| formula | system | functional | remark | lowest unoccupied level of the slab (after the step, with any gaseous product gone, relative to vacuum) [eV] |
|---|---|---|---|---|
| Si(111) with a single hydrogen atom chemisorbed on each first-layer silicon atom | etch step (*Si)GeI3 → *SiI + GeI2(g) (GeI2 leaving), 1.15 nm² cell | r2SCAN+rVV10 | its k-points omit Γ, so the gap may be too wide | -3.79 |
| Ge(100)-(2×1), with one H on each dimer atom | etch step (*Ge)2(*GeH)GeH + HF(g) + H2O(g) → (*Ge)(*GeH)GeHF + *GeH + H2O(g) (HF breaking the Ge-Ge back bond, with H2O as the proton's relay), 1.28 nm² cell | r2SCAN+rVV10 | its k-points omit Γ, so the gap may be too wide | -3.79 |
| (101) surface of α-cristobalite SiO2 at a coverage of 4.9 NH2 nm⁻² | reaction N-H* + SiH3(NiPr2) → N-SiH3* + HNiPr2 (first ligand exchange), 1.63 nm² cell | HSE06-D3(BJ)//r2SCAN+rVV10 | the surface is metastable, as it has a lower form | -0.81 |